When a symmetric Σ5 [001] tilt grain boundary on the (210) plane of CsCl-type NiAl containing S in place of Ni (1.36 solute atoms per nm²) is calculated with RPBE (remark: not checked against measurements), the segregation energy from the same sort of site in bulk NiAl (negative if bound) (most stable site) is -1.23 eV.